Simulation summary

Within r2SCAN+rVV10, Sr2Pt2Si (C2/c) is found to have a density of 8.68 g/cm^3, a decomposition energy ΔE_d (compound minus competing phases) of 46 meV atom⁻¹, a cohesive energy of the solid of 5.13 eV/atom and an electronic density of states at the Fermi level N(E_F) of 0.41 per eV per atom.